DFT results

Crystal  Symmetry  System  Theory  Remark  Imaginary refractive index (589 nm)
orthorhombic lead sulphide  Cmcm, orthorhombic  -  r²SCAN+rVV10  doubtful  0.665
orthorhombic WAs  Pnma, orthorhombic  -  DFT-r2SCAN  doubtful: two programs disagree under PBEsol  2.948
orthorhombic manganese tetraboride  Pnnm, orthorhombic  +2.25% uniaxial strain along [100]  DFT-PBEsol  doubtful: two programs disagree under PBEsol  1.245
In2Al2NAs3  Cmmm  -  DFT-r2SCAN  doubtful  1.677
monoclinic Li<sub>4</sub>CdN<sub>2</sub>  C2/m, monoclinic  -1.2% biaxial strain in the (0001) plane  DFT-PBEsol  doubtful  0.719
HfAg5  P4/mmm  -  DFT-PBEsol  doubtful  3.906
orthorhombic lutetium(III) sulfide  Pnma, orthorhombic  on the lattice of Sb2S3  HSE06+D3(BJ)  doubtful  0.000